First-principles data

| Crystal | Symmetry | Method | Result |
|---|---|---|---|
| B2 Hf1 W1 | No. 38 | r²SCAN | D(EF) with spin-orbit interaction 0.15 per eV per atom; cohesive energy with SOC 7.20 eV per atom |
| O7 Sr2 V2 | No. 12 | r²SCAN | second-order elastic constant C46 21.2 GPa |
| Fe1 Ge1 H1 La1 | No. 129 | r²SCAN | heat of formation -0.61 eV per atom |
| Am1 I4 La1 | No. 15 | r2SCAN+rVV10 | heat of formation -1.64 eV per atom |
| Ba1 Hg2 Na6 | No. 123 | r²SCAN | heat of formation -0.18 eV per atom |
| Ni3 Pt1 | No. 59 | r²SCAN | Ni spin moment magnitude (with SOC) 0.88 μB; Pt spin moment magnitude (with SOC) 0.42 μB; total spin mag. moment incl. SO coupling 2.85 μB per formula unit |
| Pd4 Sn1 Y1 | No. 12 | r²SCAN | product of resistivity and electron mean free path along the least favourable axis 21.6 ×10⁻¹⁶ Ω m² |
| Au3 Lu1 | No. 59 | r²SCAN | volume per atom 19.0 Å^3/atom |